First-principles data

At the the RPA on the bulk modulus (on r2SCAN's orbitals) level, brownmillerite-type dicalcium aluminate shows a RPA bulk modulus of 157 GPa. According to the RPA on the bulk modulus (on r2SCAN's orbitals), cubic Hg1 Pb1 Pd2 in Fm-3m has a RPA bulk modulus of 119 GPa. At the the RPA on the bulk modulus (on r2SCAN's orbitals) level, tetragonal Au2 In1 Sc1 Sn1 Th1 in P-4m2 shows a RPA bulk modulus of 101 GPa. At the the RPA on the bulk modulus (on r2SCAN's orbitals) level, monoclinic Be1 Cu1 Ga1 Se3 in Cm shows a RPA bulk modulus of 73 GPa. At the the RPA on the bulk modulus (on r2SCAN's orbitals) level, BiPt2O4 in I41/a shows a RPA bulk modulus of 168 GPa. According to the RPA on the bulk modulus (on r2SCAN's orbitals), rhombohedral C4 Nb3 Zr1 in R-3m has a RPA bulk modulus of 294 GPa. According to the RPA on the bulk modulus (on r2SCAN's orbitals), YNiZn4 in Cccm has a RPA bulk modulus of 99 GPa. In the lab, LaP (Fm-3m) shows a bulk modulus of 67 GPa. At the the RPA on the bulk modulus (on r2SCAN's orbitals) level, rock-salt LaP in Fm-3m shows a RPA bulk modulus of 81 GPa. According to the RPA on the bulk modulus (on r2SCAN's orbitals), tetragonal O8 P1 Si1 Y1 Zr1 in I-4m2 has a RPA bulk modulus of 198 GPa. According to the RPA on the bulk modulus (on r2SCAN's orbitals), orthorhombic Hf1 S4 Sr2 in Pbam has a RPA bulk modulus of 62 GPa. According to the RPA on the bulk modulus (on r2SCAN's orbitals), hexagonal S1 Te1 Th2 in P6<sub>3</sub>/mmc has a RPA bulk modulus of 94 GPa. At the the RPA on the bulk modulus (on r2SCAN's orbitals) level, tetragonal C5 Hf4 Zr1 in I4/m shows a RPA bulk modulus of 248 GPa.